DD-PBE0 on HSE06 geometries gives the (Ca_{Ga} + As_{N}) complex in hexagonal GaN (charge +2, spin 1/2, about C1 symmetry, nucleus: Ga with 3 N at 1.91 to 1.93 Å and 1 As at 2.36 Å, 2.36 Å from the atom with the most spin) (remark: the isotropic part lacks core polarization) an isotropic ⁶⁹Ga hyperfine coupling a of -10.2 MHz and an axial ⁶⁹Ga hyperfine coupling b (A∥ = a + 2b) of 11.7 MHz.